Within r2SCAN+rVV10, trigonal NbWAlC (P-3m1) is found to have a density of states N(E) averaged over approximately E_F ± 0.4 eV of 0.392 states/eV per atom.